First-principles data

PBEsol+D3(BJ) predicts that Mg2Zn2S3Se [Pm, no. 6] (uniaxial strain ∥ [010]: +1.6%, transverse dimensions constant) has an energy difference ΔE with respect to the unstrained lattice of 1.614 meV/atom and a tension-positive uniaxial stress of 1.571 GPa. r2SCAN gives Ga2AlInP4 [Cm, no. 8] a maximum phonon frequency at Γ (simulation cell) of 462.8 1/cm and an E_mix (ref. GaAlP2 and GaInP2, both C2/m) of 12.08 meV/atom. MACE-MPA-0 (machine-learned potential) predicts that Y3SbSe2 [Immm, no. 71] (remark: without LO-TO splitting) has a highest Γ-point phonon frequency of 190 1/cm. PBEsol gives La2Si3 [Imm2, no. 44] (remark: doubtful) a direction-averaged resistivity scaling figure of merit (ρ0λ) of 61.16 10⁻¹⁶ Ω m².